Calculated properties

| formula | symmetry | functional | formation energy [eV/atom] |
|---|---|---|---|
| Cd2S3SeZn2 | Amm2, orthorhombic | DFT-PBEsol | -0.69 |